cubic Cs2AgAu [Fm-3m] by HSE06 → calculated direct gap Eg^dir 0.79 eV
cubic HgCr2S4 [Fd-3m] by r2SCAN+rVV10 → calculated direct gap Eg^dir 0.46 eV; vs observed: optical gap 1.4 eV (spinel, 298 K)
orthorhombic Tl5Tm2Bi3Te10 [Cmcm] by HSE06 (remark: 4f levels left out) → calculated direct gap Eg^dir 0.81 eV
rhombohedral CsAu3SbP [R3m] by HSE06 → calculated direct gap Eg^dir 2.02 eV, density 6.75 g/cm3